When a Ga atom (bonded to 4 O; to 5 O without the defect; 2.27 Å from the defect) at an O vacancy holding one H (charge +1; as H on metal; the missing O was bonded to 3 Ga; nearest metals Ga at 1.9 Å, Ga at 2.0 Å, Ga at 2.3 Å, Ga at 3.4 Å and Ga at 3.4 Å) in a-GaZnO (Ga:Zn = 5:1) is calculated with r²SCAN (remark: such values missed their lab check; a learned potential made the glass; the sign means little, as η is near 1), the ⁷¹Ga quadrupole coupling constant (C_Q) is -13.9 MHz and the quadrupolar asymmetry parameter η_Q is 0.94.

We ran HSE06 on r²SCAN geometries on a Ga atom (neighbours O at 1.83, 1.83, 1.86 and 1.92 Å; nearest metal Ga at 2.74 Å; 2.32 Å from the defect) at an O vacancy (charge +2; the missing O was bonded to 2 Ga and 1 Zn; nearest metals Ga at 2.3 Å, Zn at 2.4 Å, Ga at 2.6 Å, Ga at 3.5 Å and Ga at 3.6 Å) in amorphous In-Ga-Zn-O (In:Ga:Zn = 1:4:1) (remark: such values missed their lab check; a learned potential made the glass) and found that its ⁷¹Ga quadrupole coupling constant (C_Q) is 32.4 MHz and its quadrupolar asymmetry parameter η_Q is 0.68.